Arsenic incorporated on the phosphorus sublattice (As_P) (next to 1 Si) in triclinic ZrSiP2 (P1, triclinic) (substituted fraction x = 1/14) was studied in BEEF-vdW, where its density of states within about 0.4 eV of the Fermi level equals 0.097 states/eV per atom. A neutral Ga vacancy (next to 3 As and 1 Sb) in Ga6P2AsSb3 (P3m1) (36-atom cell) was studied in HSE06 (remark: doubtful), where its net spin moment of the cell equals 1 μB.